Simulation summary

DD-PBE0 on HSE06 geometries run on rutile GeO2 (space group P42/mnm), Mo on Ge's site, charge +1, spin 1/2, about D2h symmetry, nucleus: Ge with 6 O at 1.87 to 1.94 Å, 3.47 Å from the atom with the most spin, mean of 4 alike (remark: the isotropic part lacks core polarization) finished: isotropic ⁷³Ge hyperfine constant = -8.22 MHz, b(⁷³Ge) (hyperfine tensor with A∥ = a + 2b) = -0.39 MHz
PBEsol on HSE06 geometries run on diamond-cubic Ge (space group Fd-3m), In on Ge's site next to a vacancy of Ge, at the measured lattice, charge 0, spin 1/2, about C2h symmetry, nucleus: Ge with 4 Ge at 2.44 to 2.45 Å, 4.13 Å from the atom with the most spin, mean of 4 alike (remark: probably depends on the cell's size; sensitive to the k-mesh; the isotropic part lacks core polarization) finished: isotropic ⁷³Ge hyperfine constant = -3.67 MHz, b(⁷³Ge) (hyperfine tensor with A∥ = a + 2b) = -0.37 MHz